DFT results

With PBE0, we obtain for ordered Cs$_{0.25}$Rb$_{0.5}$Na$_{0.25}$F (space group Imm2) a volume of 22 Å³/atom.

With SOGGA11, we obtain for W$_2$IrNi (space group Pmm2) a volume of 14 Å³/atom.

With vdW-DF3-opt1, we obtain for In$_3$Ga$_2$Al$_2$P$_7$ (space group I$\bar{4}$m2) a volume of 23 Å³/atom.

With GFN1-xTB (tight binding), we obtain for CSi$_7$ (space group P$\bar{4}$m2) a volume of 19 Å³/atom.

With r²SCAN+D3(BJ), we obtain for AlBPSb (space group P3m1) (ε$_{biax}$ = +1% in the (0001) plane) a volume of 20 Å³/atom.

With LDA, we obtain for WMo$_2$STe$_3$Se$_2$ (space group Cm) a volume of 22 Å³/atom.

Calculations on YNi$_2$Cu$_4$ (space group I4/mmm) with r2SCAN yield a volume of 13 Å³/atom.

With SCAN, we obtain for VRuIr$_6$ (space group P4/mmm) a volume of 13 Å³/atom.